We ran r²SCAN on Mg3Cd3Pt4Au2 in #139 (remark: doubtful) and found that its enthalpy of mixing ΔH_mix from the P4/mmm end members Mg3Pt2Au and Cd3Pt2Au is 1.384 meV atom⁻¹.